DFT results

Q: What does r2SCAN give for a neutral B vacancy in EuB2O4 in Pccn?
A: The vacancy-induced Δμ_tot is -3 μ_B.

Q: What does r2SCAN give for a neutral Al vacancy in Lu3AlC3 in Pnma?
A: The vacancy-induced Δμ_tot is 0.00 μ_B.

Q: What does r2SCAN give for a neutral O vacancy defect (v_O) in TiSc4Pb2O12 in P-1?
A: The vacancy-induced Δμ_tot is 0.00 μ_B.

Q: What does r2SCAN give for a neutral Pd vacancy defect (v_Pd) in Tl3Pd5 in Cmcm?
A: The vacancy-induced Δμ_tot is 0.00 μ_B.

Task: estimate the r2SCAN+D4 result for a neutral S vacancy in MoS in P63/m.
Answer: vacancy-induced Δμ_tot 0.00 μ_B

Q: What does r2SCAN+U give for a neutral O vacancy defect (v_O) in galaxite (Al2MnO4)?
A: The vacancy-induced Δμ_tot is 0.00 μ_B.

Q: What does r2SCAN+rVV10 give for a neutral Te vacancy defect (v_Te) in Ta3SiTe6 in Pnma?
A: The vacancy-induced Δμ_tot is 0.00 μ_B.

Q: What does r2SCAN+rVV10 give for a neutral Ge vacancy defect (v_Ge) in Bi2Ge3Se6 in R3m?
A: The vacancy-induced Δμ_tot is 0.00 μ_B.

Task: estimate the r2SCAN result for a neutral O vacancy defect (v_O) in B-Ta2O5.
Answer: vacancy-induced Δμ_tot 0.00 μ_B

Q: What does r2SCAN give for a neutral Ni vacancy defect (v_Ni) in Ga2Ni in Pmm2?
A: The vacancy-induced Δμ_tot is 0.00 μ_B.

Q: What does r2SCAN give for a neutral Cu vacancy defect (v_Cu) in Ta2MnCu3Rb6Se4S8 in Fddd?
A: The vacancy-induced Δμ_tot is 1 μ_B.

Q: What does r2SCAN+rVV10 give for a neutral Zn vacancy defect (v_Zn) in beta1-ZnPd?
A: The vacancy-induced Δμ_tot is 0.00 μ_B.

Q: What does r2SCAN+rVV10 give for a neutral Ag vacancy defect (v_Ag) in SnMg2PbAg4S8 in P-4?
A: The vacancy-induced Δμ_tot is 0.00 μ_B.

Q: What does r2SCAN give for a neutral N vacancy defect (v_N) in YNdN2 in Pna21 (remark: 4f moments left out)?
A: The vacancy-induced Δμ_tot is 0.00 μ_B.

Task: estimate the r2SCAN+rVV10 result for a neutral Te vacancy defect (v_Te) in W4HfTe8 in F-43m.
Answer: vacancy-induced Δμ_tot 0.00 μ_B

Task: estimate the r2SCAN result for a neutral N vacancy defect (v_N) in Hf3MgN4 in Pm-3m.
Answer: vacancy-induced Δμ_tot 0.00 μ_B

Task: estimate the r2SCAN result for a neutral Se vacancy defect (v_Se) in HfLi2Se3 in C2/m.
Answer: vacancy-induced Δμ_tot 0.00 μ_B

Q: What does r2SCAN give for a neutral Ga vacancy defect (v_Ga) in GaMo2WB3 in Cmcm?
A: The vacancy-induced Δμ_tot is 0.00 μ_B.

Q: What does r2SCAN give for a neutral Co vacancy defect (v_Co) in CoWB in Pnma?
A: The vacancy-induced Δμ_tot is 0.00 μ_B.

Task: estimate the r2SCAN result for a neutral O vacancy defect (v_O) in NbMg2Li3O6 in Fddd.
Answer: vacancy-induced Δμ_tot 0.00 μ_B

Q: What does r2SCAN give for a neutral O vacancy defect (v_O) in Ir2Hg2O7 in Fd-3m?
A: The vacancy-induced Δμ_tot is -6.52 μ_B.

Q: What does r2SCAN give for a neutral Ga vacancy in Cs4Li4Cu2Ga2Se5S3 in P1 (remark: unsure)?
A: The vacancy-induced Δμ_tot is 0.00 μ_B.

Q: What does r2SCAN give for a neutral Ni vacancy in Ti4Ni2Pt3 in Cmmm?
A: The vacancy-induced Δμ_tot is 0.62 μ_B.

Q: What does r2SCAN give for a neutral O vacancy defect (v_O) in Ti3Ac4O12 in R-3?
A: The vacancy-induced Δμ_tot is 0.00 μ_B.

Task: estimate the r2SCAN result for a neutral O vacancy defect (v_O) in Ru4Cr4La7SrO24 in P1.
Answer: vacancy-induced Δμ_tot 0.00 μ_B

Task: estimate the r2SCAN result for a neutral Mn vacancy defect (v_Mn) in MnAc3Si5 in Fdd2.
Answer: vacancy-induced Δμ_tot -4.12 μ_B

Task: estimate the r2SCAN result for a neutral O vacancy in AlAsO4 in P-1.
Answer: vacancy-induced Δμ_tot 0.00 μ_B

Q: What does r2SCAN give for a neutral O vacancy in VO(AsO4) in P4/n?
A: The vacancy-induced Δμ_tot is 0.00 μ_B.

Q: What does r2SCAN give for a neutral O vacancy defect (Va_O) in VO2(B) in C2/m?
A: The vacancy-induced Δμ_tot is 2 μ_B.

Task: estimate the r2SCAN result for a neutral vanadium vacancy defect (Va_V) in V3Gd4O4Se5 in R-3m.
Answer: vacancy-induced Δμ_tot 2.07 μ_B

Task: estimate the r2SCAN+U result for a neutral O vacancy in Na3Al2V3O12 in Ia-3d.
Answer: vacancy-induced Δμ_tot 2 μ_B

Q: What does r2SCAN+rVV10 give for a neutral Se vacancy in Ba3SnSi3Se in Cc?
A: The vacancy-induced Δμ_tot is 0.86 μ_B.